DFT results

TmMn2B2C [I4/mmm] / SevenNet-l3i5 (machine-learned potential) (remark: doubtful: it relaxed to a cell whose proportions differ from the given one's by over 8%; without LO-TO splitting) / highest-frequency Γ mode without LO–TO splitting 1240 cm⁻¹
In3GaP4 [P-43m] / MACE-MPA-0+D3(BJ) (machine-learned potential) (remark: without LO-TO splitting) / highest-frequency Γ mode without LO–TO splitting 329 cm⁻¹